Simulation summary

formula, space group, theory, result
Ba3In2Ga2, Immm, r2SCAN, net magnetic moment 0.00 μB per atom
magnesium thiogallate, C2/c, r2SCAN, mean Bader charge (Mg) 1.71 e; mean Bader charge (Ga) 1.33 e; mean Bader charge (S) -1.09 e
Ag5PdSe5, C2/m, r2SCAN, states at the Fermi level 0.35 per eV per atom
K6O2S, C2/m, r²SCAN+rVV10, volume 30.7 Å³ per atom
Ba2Ga3Ge, Fmmm, r2SCAN, colour CIELAB (L*) 70; colour CIELAB (a*) 7; colour CIELAB (b*) 1; colour CIELAB (C*) 7
Ca2RhPt3Al4, P-4m2, r2SCAN, states at the Fermi level 0.36 per eV per atom
HfZrRh2Sb2, R3m, r2SCAN, mean Bader basin volume (Hf) 14.8 Å³; mean Bader basin volume (Zr) 14.8 Å³; mean Bader basin volume (Rh) 21.7 Å³; mean Bader basin volume (Sb) 25.5 Å³
HfZrTiAg, P4mm, r2SCAN, field gradient Vzz (Ag) -4.53 ×10²¹ V/m²; field gradient's asymmetry (Ag) 0.00
Ta4Rh2N, Fd-3m, r2SCAN, volume 14.8 Å³ per atom
YNi2GeP, I4mm, r2SCAN, mean Bader basin volume (Y) 14.5 Å³; mean Bader basin volume (Ni) 12.6 Å³; mean Bader basin volume (Ge) 17.2 Å³; mean Bader basin volume (P) 17.4 Å³
lithiomarsturite (LiCa2Mn2Si5O14(OH)), -, r²SCAN+U, mean electron effective mass 0.48 electron masses
nickel disilicide, Fm-3m, r2SCAN, bulk modulus 163 GPa